Computed values

DFT-r2SCAN run on interstitial hydrogen near the interface between amorphous HfO2 and the underlying amorphous In2O3, 3.2 Å from interface 1 in a-In2O3, bonded to 1 O for q = +1 and to 1 In for q = -1 (remark: one site in one model; one charge is only metastable; includes a wider rearrangement of the stack; the same calculation in HSE06 missed its lab check) finished: transition level above valence band of amorphous In2O3 (+1/0) = 5.56 eV